First-principles data

Q: What does PBE+rVV10L give for the titanium indium oxide TiInO3 (R3c) (remark: doubtful: it includes the strain energy of another functional's geometry)?
A: The alloy formation enthalpy from the R-3c parent compounds In2O3 and Ti2O3 is 81.99 meV atom⁻¹.